Calculated properties

Crystal  Space group  System  Functional  Smallest-magnitude principal value of the ¹⁷O hyperfine tensor [MHz]  Intermediate-magnitude principal value of the ¹⁷O hyperfine tensor [MHz]  Principal component of A(¹⁷O) with the largest absolute value [MHz]  Core-polarization contribution to the ¹⁷O isotropic hyperfine coupling constant [MHz]
monoclinic zirconium dioxide  P2<sub>1</sub>/c, monoclinic  F<sub>O</sub>–Ti<sub>Zr</sub> pair, charge -1, spin 1, on the O site with 3 Zr at a mean 2.09 Å, about C1 symmetry, nucleus: O with 3 Zr at 2.11 to 2.22 Å and 1 Ti at 2.18 Å, 2.18 Å from the atom with the most spin  HSE06  -1.34  2.17  4.22  0.57
alpha-Al2O3  R-3c  Tc on Al's site, charge +1, spin 3/2, about C3 symmetry, nucleus: O with 3 Al at 1.86 to 2.01 Å and 1 Tc at 1.96 Å, 1.96 Å from the atom with the most spin, mean of 3 alike  HSE06  -3.39  4.72  -6.52  3.60
monoclinic hafnia  P2<sub>1</sub>/c, monoclinic  In<sub>Hf</sub>–N<sub>O</sub> pair, charge +3, spin 1/2, on the O site with 3 Hf at a mean 2.08 Å, about C1 symmetry, nucleus: O with 4 Hf at 2.11 to 2.26 Å, 2.52 Å from the atom with the most spin  HSE06  -6.35  -6.41  -16.2  2.29
HfZrO4  Pc  Co on Hf's site, polar orthorhombic phase, Hf and Zr in alternate (001) planes, charge -3, spin 1, about C1 symmetry, nucleus: O with 1 Hf at 2.08 Å, 2 Zr at 2.11 to 2.17 Å and 1 Co at 2.35 Å, 2.35 Å from the atom with the most spin  HSE06  -9.18  -9.46  -15.7  0.99